DFT results

[r²SCAN] V_O defect in the interface region of a-Al2O3 on a-InGa3Zn2O8, at a depth of 0.3 Å in amorphous InGa3Zn2O8 from interface 1, with 1 Al, 1 Ga and 1 Zn nearest neighbors, E_F = E_VBM of a-InGa3Zn2O8, relative to molecular O2 (remark: one site in one model; not converged with the cell's size; not checked against measurements): formation energy (charge +1) = 2.21 eV
[HSE06] V_O defect in the interface region of a-HfO2 on a-InGaZn4O7, 3.1 Å deep in a-HfO2 from interface 2, bonded to 3 Hf and 1 Zn, for E_F at the valence band edge of a-InGaZn4O7 and O2 molecules as the reservoir (remark: one site in one model; not checked against measurements): formation energy (charge +1) = 2.01 eV, formation energy (charge 0) = 5.62 eV
[RPBE//rev-vdW-DF2] IrI adsorbate on Ir(111) (remark: the same calculation in rev-vdW-DF2 missed its lab check): formation energy (against Ir(s), HI(g) and H2(g)) = -0.20 eV
[r²SCAN+rVV10//rev-vdW-DF2] CH2NH2 adsorbate on Mo(110) (remark: the same calculation in rev-vdW-DF2 missed its lab check): formation energy (against CH4(g), NH3(g) and H2(g)) = -0.09 eV
[optB88-vdW//rev-vdW-DF2] c-CCH(O)CH2CH2CCHCHCH/Rh(211) (remark: the same calculation in rev-vdW-DF2 missed its lab check): formation energy (against H2O(g), CH4(g) and H2(g)) = 6.90 eV
[RPBE//rev-vdW-DF2] CH2 adsorbed on Si-terminated Mo3Si(110) (remark: the same calculation in rev-vdW-DF2 missed its lab check): formation energy (against CH4(g) and H2(g)) = 1.28 eV
[rev-vdW-DF2] Ru(cyclo[CCHCHCHCH])Cp adsorbed on Ru(0001) (remark: this method missed its lab check): formation energy (against Ru(s), CH4(g) and H2(g)) = 8.98 eV
[optB88-vdW//rev-vdW-DF2] CH3CH2CH2CH adsorbed on Si-terminated NbSi2(10-12) (remark: the same calculation in rev-vdW-DF2 missed its lab check): formation energy (against CH4(g) and H2(g)) = 2.16 eV
[rev-vdW-DF2] CH2C(CH2)NCHC adsorbed on Si-terminated NiSi2(111) (remark: this method missed its lab check): formation energy (against CH4(g), NH3(g) and H2(g)) = 6.07 eV
[r²SCAN+rVV10//rev-vdW-DF2] SiF2N(CH3)2 adsorbed on Ni-terminated δ-Ni2Si(100) (axes b < a < c) (remark: the same calculation in rev-vdW-DF2 missed its lab check): formation energy (against CH4(g), NH3(g), SiH4(g), HF(g) and H2(g)) = -3.16 eV
[HSE06] O vacancy capturing one H in amorphous Ga-Zn-O (Ga:Zn = 1:5), averaged over 6 sites coordinated by 1 Ga and 3 Zn, E_F at the CBM, referenced to ½O2 and ½H2 (remark: a learned potential made the glass; not checked against measurements; some of its traps are shallow in r2SCAN, and may ionise in a larger cell): formation energy (charge -1) = 4.32 eV
[r²SCAN+rVV10//rev-vdW-DF2] atomic C adsorbed on Si-terminated C54-TiSi2(111) (remark: the same calculation in rev-vdW-DF2 missed its lab check; the surface itself rearranges): formation energy (against CH4(g) and H2(g)) = 1.76 eV
[r²SCAN] interstitial Cl in amorphous In-Ga oxide (In:Ga = 1:1), at a site where it rests at charge -1 as a chloride ion, with Cl bonded to Ga at 2.51 Å, In at 2.74 Å, In at 2.79 Å, Fermi level at the conduction band minimum, against ½Cl2 (remark: a learned potential made the glass; not checked against measurements; one site in one model): formation energy (charge -1) = -0.57 eV
[HSE06] O interstitial in an amorphous Ga-Zn mixed oxide (Ga:Zn = 2:1 by moles of metal), at a site where it rests at charge 0 as a peroxide ion, with O bonded to Ga at 1.94 Å, Ga at 1.96 Å, and O bonded to Ga at 1.89 Å, Zn at 2.33 Å, Fermi level at the conduction band minimum, against ½O2 (remark: a learned potential made the glass; not checked against measurements, and a related check on crystals missed; a single hole may be bound too weakly; one site in one model): formation energy (charge -1) = -0.73 eV
[HSE06] substitutional F at the O site in a-InGaZnO with In:Ga:Zn = 2:3:1, O site, original bond lengths 1.83 Å (Ga), 2.01 Å (In), 2.33 Å (In), Fermi energy at the CBM, relative to ½F2 and ½O2 (remark: a learned potential made the glass; not checked against measurements; one site in one model): formation energy (charge +1) = -0.61 eV
[HISS] N2 molecule at an interstitial site in amorphous InGaZnO with an In:Ga:Zn ratio of 10:1:1, at a void-edge site hosting molecular N2 at q = 0, one N coordinated to Zn at 2.26 Å, the other not metal-coordinated, E_F = E_C, N2 gas reference (remark: a learned potential made the glass; not checked against measurements; without dispersion; one site in one model): formation energy (charge 0) = 0.64 eV
[HISS] interstitial O in amorphous In-Ga-Zn oxide (In:Ga:Zn = 2:1:2), at a site where it rests at charge 0 as a peroxide ion, with O bonded to Ga at 1.88 Å, Zn at 2.01 Å, and O bonded to In at 2.12 Å, Zn at 2.16 Å, In at 2.50 Å, Fermi level at the conduction band minimum, against ½O2 (remark: a learned potential made the glass; not checked against measurements, and a related check on crystals missed; one site in one model): formation energy (charge 0) = 0.88 eV, formation energy (charge -2) = -1.44 eV
[rev-vdW-DF2] CH3C(C)CH2 adsorbate on Ni(111) (remark: this method missed its lab check): formation energy (against CH4(g) and H2(g)) = 3.47 eV
[HSE06 (relaxed in HSE06)] substitutional F at the O site in a-InGaZnO with In:Ga:Zn = 3:2:1, at an O site with original In–O bond lengths of 2.08, 2.13 and 2.27 Å, E_F at the CBM, referenced to ½F2 and ½O2 (remark: a learned potential made the glass; not checked against measurements; one site in one model): formation energy (charge +1) = -1.26 eV, formation energy (charge -1) = -0.45 eV
[HSE06] water interstitial (H2O or 2 OH) in a-InGaZnO4 (low density, 4.75 g cm⁻³), at a site beside a void where it rests at charge 0 as two hydroxyls, with O bonded to In at 2.08 Å, In at 2.10 Å, and O bonded to In at 2.03 Å, Fermi level at the conduction band minimum, against water vapour (remark: a learned potential made the glass; not checked against measurements, and a related check on crystals missed; without dispersion; one site in one model): formation energy (charge 0) = -1.64 eV
[rev-vdW-DF2] Hf/N-terminated HfN(100) with adsorbed Hf(NH2)I4 (remark: this method missed its lab check; the program warned about an electronic state): formation energy (against Hf(s), HI(g), NH3(g) and H2(g)) = -10.82 eV
[rev-vdW-DF2] Al(N(CH3)2)(C2H5) adsorbed on Al-terminated Al3Ta(110) (remark: this method missed its lab check): formation energy (against Al(s), CH4(g), NH3(g) and H2(g)) = 1.43 eV
[rev-vdW-DF2] CH2CHCH adsorbed on Si-terminated IrSi(011) (axes b < a < c) (remark: this method missed its lab check): formation energy (against CH4(g) and H2(g)) = 2.37 eV
[DD-PBE0] one extra H2O molecule (intact or dissociated into two OH groups) in amorphous In-Ga-Zn-O (In:Ga:Zn = 1:3:6), at a site beside a void where it rests at charge 0 as two hydroxyls, with O bonded to Zn at 1.96 Å, Zn at 2.01 Å, Zn at 2.08 Å, and O bonded to Zn at 1.96 Å, Zn at 1.97 Å, Fermi level at the conduction band minimum, against water vapour (remark: a learned potential made the glass; not checked against measurements, and a related check on crystals missed; without dispersion; one site in one model): formation energy (charge 0) = -1.28 eV
[optB88-vdW//rev-vdW-DF2] CH3N(C)CH2CNCH3 adsorbed on Co(0001) (remark: the same calculation in rev-vdW-DF2 missed its lab check): formation energy (against CH4(g), NH3(g) and H2(g)) = 4.92 eV
[r²SCAN+rVV10//rev-vdW-DF2] atomic C adsorbed on N-terminated ε-TaN(10-11) (remark: the same calculation in rev-vdW-DF2 missed its lab check): formation energy (against CH4(g) and H2(g)) = 1.89 eV
[r²SCAN+rVV10//rev-vdW-DF2] Ti(C2H4)F3/Al3Ti(110) (Al-terminated) (remark: the same calculation in rev-vdW-DF2 missed its lab check): formation energy (against Ti(s), CH4(g), HF(g) and H2(g)) = -4.85 eV
[rev-vdW-DF2] CH3CH2CH2 adsorbed on W(110) (remark: this method missed its lab check): formation energy (against CH4(g) and H2(g)) = 0.87 eV
[RPBE//rev-vdW-DF2] SiH2 adsorbate on a Ni/Si-terminated NiSi(010) slab (bulk axes b < a < c) (remark: the same calculation in rev-vdW-DF2 missed its lab check): formation energy (against SiH4(g) and H2(g)) = -0.73 eV
[r²SCAN] interstitial O in amorphous In2O3, at a site where it rests at charge 0 as a peroxide ion, with O bonded to In at 2.24 Å, In at 2.37 Å, In at 2.47 Å, and O bonded to In at 2.28 Å, In at 2.29 Å, In at 2.31 Å, Fermi level at the conduction band minimum, against ½O2 (remark: a learned potential made the glass; not checked against measurements, and a related check on crystals missed; one site in one model): formation energy (charge 0) = 0.43 eV, formation energy (charge -2) = -0.19 eV
[r²SCAN+rVV10//rev-vdW-DF2] SiCH3/CoSi2(111) (Si-terminated) (remark: the same calculation in rev-vdW-DF2 missed its lab check): formation energy (against CH4(g), SiH4(g) and H2(g)) = -0.83 eV
[r²SCAN+rVV10//rev-vdW-DF2] dmap adsorbed on Cu(111), dmap: 1-dimethylamino-2-propoxide (remark: the same calculation in rev-vdW-DF2 missed its lab check): formation energy (against CH4(g), H2O(g), NH3(g) and H2(g)) = 3.73 eV